Computed values

With HSE06 on r²SCAN geometries, we obtain for an O atom (bonded to 2 In and 1 Ga; to 2 In, 1 Ga and 1 Zn without the defect; 2.61 Å from the defect) at an O vacancy holding one H (charge -1; as H on metal; the missing O was bonded to 2 In, 1 Ga and 1 Zn; nearest metals Zn at 1.8 Å, In at 1.8 Å, Zn at 2.5 Å, In at 2.7 Å and In at 3.5 Å) in amorphous indium gallium zinc oxide with an atomic ratio of In:Ga:Zn = 4:1:1 (remark: such values missed their lab check; a learned potential made the glass; it may ionize in a larger cell; metals trap two of the electrons, and in HSE06 such forms are almost never as stable as charge +1) a ¹⁷O C_Q of 5.11 MHz.
With r²SCAN+rVV10, we obtain for tetrakis(ethylmethylamido)hafnium adsorbed on a full inhibitor layer of trimethoxy(propyl)silane (bound by Si(nPr)(OMe)3 → SiC5H13O2* + CH2O* + ½ H2; 2.0 per nm²), less one molecule per cell, on bare (110) face of tungsten (1.48 nm² cell) (remark: the reference layer relaxed to a lower form) a shortest distance from the molecule's H to the surface's W of 2.24 Å, an elevation of the precursor's Hf above the highest non-hydrogen atom of the undisturbed layer of 0.7 Å and a q_Bader of the adsorbed molecule of -0.03 e.
Calculations on Au incorporated on the Ge sublattice (Au(Ge)) in zincblende GeSi with HSE06 yield a highest stable defect charge state of 1 e.
With ωB97M-V//ωB97X-D3(BJ), we obtain for gaseous PMe2(SMe) (name: (methanethiolato)dimethylphosphine) (remark: not checked against measurements) a vertical IE of 8.49 eV and an ionization energy (adiabatic) of 7.74 eV.